We ran r2SCAN on Ag2 Mg2 Y1 (I4/mmm) and found that its unscreened Drude plasma frequency ħω_p is 6.20 eV, its lowest of the three principal unscreened plasma energies is 5.78 eV, its position of the lowest plasmon resonance is 10.36 eV, its localised surface plasmon Q factor (−ε1/ε2) for 633 nm light is 0.79, its solar absorptance of an opaque sample is 27 % and its daylight transmission at 10 nm thickness is 36 %.

When Br6 Na4 Sr1 (Cmcm) is calculated with r2SCAN+rVV10 shifted to the HSE06 gap, the direct absorption onset at α = 1 μm⁻¹ is 5.52 eV, the calculated optical absorption onset relative to Eg is 0.11 eV, the direct absorption onset at α = 10 μm⁻¹ is 6.24 eV, the α_dir(589 nm) is 0.00 per μm and the ideal solar cell efficiency for a 0.5 μm thick absorber with direct absorption only is 0.0 %.

When Au1 C2 K1 (P4/mmm) is calculated with r2SCAN shifted to the HSE06 gap, the refractive index n (λ → ∞) is 2.01, the ε_inf is 4.06, the index of refraction at 589 nm is 2.15, the optical birefringence (λ → ∞) is 0.717, the birefringence (λ = 589 nm) is 0.925 and the direct absorption onset at α = 1 μm⁻¹ is 3.23 eV.

When Al1 C2 Mn4 Si1 (P-6m2) is calculated with r2SCAN, the ρλ along the worst axis is 30.2 ×10⁻¹⁶ Ω m².

When H1 K1 P2 S6 (C2/c) is calculated with r2SCAN + SOC, the r²SCAN energy gap with spin-orbit interaction is 2.57 eV.

When Mo4 Ta1 W3 (Pmmm) is calculated with r2SCAN, the formation energy per atom is -0.08 eV per atom.

When Ba3InCl3F6 (P63/m) is calculated with HSE06, the calculated bandgap is 5.74 eV.

When C8H10O3 (P21) is calculated with HSE06, the calculated minimum direct band gap is 3.79 eV and the calculated Eg (with SOC) is 3.43 eV.

When BaNi2V2O8 (barium nickel vanadate) (R-3) is calculated with r2SCAN+U, the 5p-projected electron count per Ba site in the occupied bands is 5.9, the centroid of the occupied Ba 5p PDOS (E_VBM = 0) is -10.69 eV, the 3d-projected electron count per Ni site in the occupied bands is 8.2, the centroid of the occupied Ni 3d PDOS (E_VBM = 0) is -2.40 eV, the 3d-projected electron count per V site in the occupied bands is 2.9 and the centroid of the occupied V 3d PDOS (E_VBM = 0) is -3.34 eV.

We ran r2SCAN shifted to the HSE06 gap on O12 Pu1 Sc6 (R-3) and found that its direct absorption onset at α = 1 μm⁻¹ is 2.89 eV, its calculated optical absorption onset relative to Eg is 0.09 eV, its direct absorption onset at α = 10 μm⁻¹ is 4.59 eV, its α_dir(589 nm) is 0.00 per μm and its ideal solar cell efficiency for a 0.5 μm thick absorber with direct absorption only is 2.1 %.

When La1 Si3 Zn4 (P4/mmm) is calculated with r2SCAN, the G is 50.5 GPa, the Young's modulus (Y) is 127 GPa, the transverse contraction ratio is 0.26, the density is 5.62 g/cm^3, the hydrostatic bulk modulus is 86.6 GPa and the universal elastic anisotropy index is 0.71.

We ran r2SCAN on Ca1 Co2 Pt1 Si2 (Imma) and found that its Im ε_inter at ħω = 3 eV is 10 and its Im ε_inter at ħω = 5 eV is 6.9.